Formula	System	Theory	Remark	Shortest bond from adsorbate Si to surface Hf [Å]	Shortest bond from adsorbate H to surface Hf [Å]	Largest change in Si-H bond length on adsorption [Å]	Largest change in Si-C bond length on adsorption [Å]
SiHMe3 adsorbed on bare monoclinic HfO2(001)	molecularly adsorbed at 0.95 per nm²	r2SCAN+rVV10	the surface is metastable, as it has a lower form; at best metastable, as a reacted form is lower in r2SCAN+rVV10	3.25	2.14	0.048	-0.015